First-principles data

* amorphous Si3N4 with 4.3 NH2 and 4.3 NH per nm², surface N atom (bonded to 2 Si, and to Si of the adsorbate; 1.0 Å below the adsorbate-free surface's top heavy atom) beside the adsorbed product of the step N-H* + SiMe3(NMe2) → N-SiMe3* + HNMe2, coverage 0.86 per nm²: r2SCAN ΔSCF on r2SCAN+rVV10 geometries (remark: its lab check passed, but had no case like this; one small patch, and a learned potential made the glass; the surface is metastable, as it has a lower form; the product may have lower forms) nitrogen 1s ionisation energy referred to the adsorbate-free surface's vacuum level after calibration against a single measured line 400.82 eV, ΔBE(N 1s) vs. the substrate peak -0.20 eV, initial-state contribution to the substrate-referenced nitrogen 1s binding-energy shift -0.19 eV, final-state contribution to the N 1s core-level shift relative to the substrate peak -0.01 eV